1. ScInS2 [P63/mmc], -4.5% biaxial strain in the (0001) plane: r2SCANh volume 21.0 Å³/atom
2. orthorhombic Hf2PdSi2 [Immm]: HSE volume 16.5 Å³/atom
3. MgSc3O [Pmmm]: r2SCAN+D3(BJ) volume 18.3 Å³/atom
4. trigonal Al2BaHg2Sc [P-3m1]: AM05 volume 24.6 Å³/atom
5. Cs2KRbTe2 [P-4m2]: MACE-MPA-0 (machine-learned potential) volume 54.4 Å³/atom
6. LiCd2GaS4 [I-42m], +1.5% biaxial strain in the (001) plane: PET-OMat-S (machine-learned potential) volume 23.6 Å³/atom
7. CaNbSbO6 [Cm]: r²SCAN volume 13.8 Å³/atom
8. AcSBr [P4/nmm], +1.2% uniaxial strain along [001]: HSE volume 32.1 Å³/atom